Compound & Case & Method & Remark & Reaction energy for dissociation at 0 K [eV] \\
\hline
gas-phase dissociation SnH3(OSiMe3)⁺ → SnH2(OSiMe3)⁺ (rearranged) + H & - & ωB97M-V//ωB97X-D3(BJ) & not checked against measurements & 0.65 \\
AsH$_3$ neutral loss (HfCl$_4$(AsH$_3$)⁻ → HfCl$_4$⁻, gas phase) & - & ωB97M-V//ωB97X-D3(BJ) & not checked against measurements & 0.19 \\
loss of F⁻ from gaseous CF$_3$I⁻ to give CF$_2$I & - & ωB97M-V//ωB97X-D3(BJ) & not checked against measurements & 3.03 \\
reaction InHCl⁺(g) → InH(g) + Cl⁺(g) & - & ωB97M-V//ωB97X-D3(BJ) & not checked against measurements & 8.35 \\
gas-phase dissociation Cu(OH)(dmap)⁺ → Cu(OH)⁺ + dmap & dmap: 1-dimethylamino-2-propoxo & ωB97M-V//ωB97X-D3(BJ) & not checked against measurements; a ground state's spin is unsure; the ion is at best metastable & 4.21 \\
gas-phase unimolecular decomposition of the IrCl(NH2) cation to Ir(NH2) + Cl⁺ & - & ωB97M-V//ωB97X-D3(BJ) & not checked against measurements & 8.04 \\
MoSCl$_2$⁻ formation by gas-phase elimination of atomic Cl from MoSCl$_3$⁻ & - & ωB97M-V//ωB97X-D3(BJ) & not checked against measurements & 3.97 \\
removal of one neutral hydrogen atom from Ta(O)H$_2$⁺ in vacuum to leave Ta(O)H⁺ & - & ωB97M-V//ωB97X-D3(BJ) & not checked against measurements; a ground state's spin is unsure & 2.88 \\
FeO⁻ formation by gas-phase elimination of atomic Br from FeOBr⁻ & - & ωB97M-V//ωB97X-D3(BJ) & not checked against measurements; unsure, as CCSD(T) disagrees; spin-contaminated & 4.52 \\
ZrBr$_2$⁻ formation by gas-phase elimination of atomic Cl from ZrClBr$_2$⁻ & - & ωB97M-V//ωB97X-D3(BJ) & not checked against measurements; a ground state's spin is unsure & 5.10 \\
the gas-phase dissociation Ti(MeCp)Cl3⁺ → Ti(MeCp)Cl2 + Cl⁺ & - & ωB97M-V//ωB97X-D3(BJ) & not checked against measurements & 7.43 \\
gas-phase dissociation CF2ClCF2Cl⁺ (much stretched) → CF2ClCFCl⁺ + F & parent molecule: 1,2-dichlorotetrafluoroethane & ωB97M-V//ωB97X-D3(BJ) & not checked against measurements; DFT may falsely share the charge between the ion's pieces & 2.14 \\
gas-phase dissociation SnMe3(OSiH3)⁻ → SnMe2(OSiH3) + CH3⁻ & - & ωB97M-V//ωB97X-D3(BJ) & not checked against measurements; the ion is at best metastable; a dipole-bound anion wouldn't show in this basis & 2.84 \\
gas-phase dissociation Nb(O)Me3⁻ → NbMe3 + O⁻ & - & ωB97M-V//ωB97X-D3(BJ) & not checked against measurements; unsure, as CCSD(T) disagrees & 7.21 \\
gas-phase dissociation Co(MeCp)(CO)⁺ → Co(MeCp) + CO⁺ & - & ωB97M-V//ωB97X-D3(BJ) & not checked against measurements; a ground state's spin is unsure & 8.98 \\
loss of I⁻ from gaseous YI$_2$⁻ to give YI & - & ωB97M-V//ωB97X-D3(BJ) & not checked against measurements & 2.34 \\
the gas-phase dissociation SbOBr2⁻ → SbOBr⁻ + Br & - & ωB97M-V//ωB97X-D3(BJ) & not checked against measurements & 3.22 \\
gas-phase dissociation GaMe2(NC4H8)⁻ → GaMe(NC4H8)⁻ + CH3 & ligand: pyrrolidino & ωB97M-V//ωB97X-D3(BJ) & not checked against measurements; the ion is at best metastable & 1.79 \\
the gas-phase dissociation AlCl2Br⁻ → AlClBr⁻ + Cl & - & ωB97M-V//ωB97X-D3(BJ) & not checked against measurements & 3.77 \\
anion dissociation (RhCl2(NH2)⁻ → RhCl(NH2)⁻ + Cl, gas phase) & - & ωB97M-V//ωB97X-D3(BJ) & not checked against measurements & 3.51 \\
gas-phase dissociation GaH2(NMe2)⁺ → GaH2 + NMe2⁺ & - & ωB97M-V//ωB97X-D3(BJ) & not checked against measurements; a ground state's spin is unsure; the ion is taken intact, though it has a lower isomer & 4.36 \\
gas-phase dissociation CF3CH=CF2⁻ → CF3CHCF + F⁻ & parent molecule: 1,1,3,3,3-pentafluoropropene & ωB97M-V//ωB97X-D3(BJ) & not checked against measurements & 2.24 \\
breakup of the free AlH$_2$(SiH$_3$)⁻ ion into separated AlH$_2$ and SiH$_3$⁻ fragments & - & ωB97M-V//ωB97X-D3(BJ) & not checked against measurements & 2.29 \\
gas-phase dissociation MoCp2Cl⁺ → MoCpCl⁺ + Cp & - & ωB97M-V//ωB97X-D3(BJ) & not checked against measurements; a ground state's spin is unsure & 3.97 \\
gas-phase dissociation Zn(SMe)⁺ → Zn + SMe⁺ & - & ωB97M-V//ωB97X-D3(BJ) & not checked against measurements & 2.34 \\
unimolecular decomposition of the free RuF2(CO) cation to F + RuF(CO)⁺ & - & ωB97M-V//ωB97X-D3(BJ) & not checked against measurements; a ground state's spin is unsure & 3.56 \\
reaction Mn(O$_2$CH)⁺(g) → Mn⁺(g) + O$_2$CH(g) & - & ωB97M-V//ωB97X-D3(BJ) & not checked against measurements & 3.97 \\
the gas-phase dissociation IrS⁻ → Ir + S⁻ & - & ωB97M-V//ωB97X-D3(BJ) & not checked against measurements; includes a large, rough spin-orbit shift & 3.82 \\
gas-phase dissociation AlMe3(PMe3)⁺ → AlMe3 + PMe3⁺ & - & ωB97M-V//ωB97X-D3(BJ) & not checked against measurements & 0.93 \\
gas-phase dissociation ZnMe(CF3)⁺ → Zn(CF3)⁺ + CH3 & - & ωB97M-V//ωB97X-D3(BJ) & not checked against measurements & 1.62 \\
reaction AlH$_2$(AsH$_3$)⁺(g) → AlH(AsH$_3$)(g) + H⁺(g) & - & ωB97M-V//ωB97X-D3(BJ) & not checked against measurements & 9.79 \\
removal of one neutral bromine atom from TaCl$_2$Br$_2$⁺ in vacuum to leave TaCl$_2$Br⁺ & - & ωB97M-V//ωB97X-D3(BJ) & not checked against measurements & 4.00 \\